Computed values

According to PBE, WFeCu2Sb2 [P4mm] (+4.5% uniaxial strain along [110], other dimensions held) (remark: doubtful: the average over energy may be far from the value at the Fermi level itself, and can even change the other way) has a density of states within about 0.4 eV of the Fermi level of 0.725 states/eV per atom.
At the PBEsol level, rhombohedral CrNbN2 [R-3m] shows a density of states within about 0.4 eV of the Fermi level of 0.511 states/eV per atom, a spin polarisation near the Fermi level of 1.52 %, a largest spin moment on one atom of 1.742 μB and an energy relative to the P4/mmm order of 5.313 meV/atom.
According to LDA, hexagonal Sc5NiSb3 [P6_3/mcm] has a density of states within about 0.4 eV of the Fermi level of 0.943 states/eV per atom.
At the PBE level, hexagonal TiMn2 [P6_3/mmc] ((0001) biaxial strain, ε = +1%) shows a density of states within about 0.4 eV of the Fermi level of 1.360 states/eV per atom, an energy relative to the unstrained cell of 2.657 meV/atom and a mean in-plane stress, positive in tension of 3.365 GPa.
According to PBEsol, hexagonal LaEuRu4Al6 [P6/mmm] has a density of states within about 0.4 eV of the Fermi level of 1.050 states/eV per atom, a spin polarisation near the Fermi level of 28.48 % and a largest spin moment on one atom of 6.427 μB.
According to PBE, orthorhombic Ge2SiC [Pmm2] (at a pressure of 5 GPa) has a density of states within about 0.4 eV of the Fermi level of 0.128 states/eV per atom.
According to PBEsol, CrB2 [P63/mmc] (at 8 GPa) has a density of states within about 0.4 eV of the Fermi level of 0.369 states/eV per atom.
According to r²SCAN+rVV10, orthorhombic Nb3ZrO8 [Pmm2] (remark: doubtful) has a density of states within about 0.4 eV of the Fermi level of 0.744 states/eV per atom.
At the rVV10 level, monoclinic NbTi5O12 [C2/m] ((001) biaxial strain, ε = -2.4%) (remark: doubtful: the average over energy may be far from the value at the Fermi level itself, and can even change the other way) shows a density of states within about 0.4 eV of the Fermi level of 0.278 states/eV per atom.
According to PBE, monoclinic Co3Ni3Sn4S4 [Cm] has a density of states within about 0.4 eV of the Fermi level of 0.628 states/eV per atom.
According to r²SCAN+rVV10, hexagonal WNbAlN3 [P-6] has a density of states within about 0.4 eV of the Fermi level of 0.244 states/eV per atom.
At the PBEsol level, Ta3Nb3C2N4 [Cm] (at 5 GPa) shows a density of states within about 0.4 eV of the Fermi level of 0.329 states/eV per atom.
At the r²SCAN+D3(BJ)-ATM level, trigonal Sc3B5N8 [P3m1] shows a density of states within about 0.4 eV of the Fermi level of 0.255 states/eV per atom.
At the PBE level, tetragonal ordered Hf0.5Zr0.5TaO4 [P-4m2] (remark: doubtful) shows a density of states within about 0.4 eV of the Fermi level of 0.552 states/eV per atom.
According to LDA, trigonal Cr2MnSb3 [P-3m1] has a density of states within about 0.4 eV of the Fermi level of 0.744 states/eV per atom, a spin polarisation near the Fermi level of 1.73 % and a largest spin moment on one atom of 2.644 μB.
According to PBEsol, Ag7MnAs4 [P-42m] has a density of states within about 0.4 eV of the Fermi level of 0.336 states/eV per atom, a spin polarisation near the Fermi level of 20.87 % and a largest spin moment on one atom of 3.087 μB.